DFT results

When a Zn atom (bonded to 4 O at 1.87 to 2.04 Å) in amorphous form of InGaZnO4 (quenched sample no. 7, free of defects) is calculated with HSE06 on r2SCAN geometries (remark: such values missed their lab check; a learned potential made the glass), the quadrupole coupling C_Q of ⁶⁷Zn is -25.2 MHz.